* amorphous InGaZnO4, O atom (neighbours Zn at 2.10 Å (which has 4 O), In at 2.11 Å (4 O), In at 2.28 Å (5 O), In at 2.42 Å (5 O); 2.45 Å from the defect) at an O vacancy (charge 0; the missing O was bonded to 3 In; nearest metals In at 1.7 Å, In at 1.8 Å, In at 2.1 Å, Zn at 3.1 Å and In at 3.2 Å), spectral broadening 1 eV, measured ZnO peak used as the energy calibration standard: LAK with a full core hole on r2SCAN geometries (remark: not checked against measurements; a learned potential made the glass) X-ray absorption cross-section σ at O K-edge peak 1 of 2 0.74 Mb, O K-edge XAS intensity at the top of peak 2 of 2 (as a cross section) 0.93 Mb